Calculated properties

When orthorhombic Na₄Mg₂SeS₃ (Fmm2, orthorhombic) is calculated with PBE0 (remark: doubtful: it includes the strain energy of another functional's geometry), the mixing enthalpy with respect to P4̄m2 Na₂MgSe₂ and P4̄m2 Na₂MgS₂ is 1.757 meV per atom.